Calculated properties

Within DFT (r2SCAN), interstitial H in wurtzite ZnO in P63mc (charge +1, C3v symmetry, local vibrational mode: the 3rd highest of 3, mostly of atoms other than the defect's H, in a phonon gap) is found to have a fraction of the mode's kinetic energy on one O atom 0.97 Å from the defect H atom of 0.65 and a mode kinetic energy fraction on the defect H of 0.04.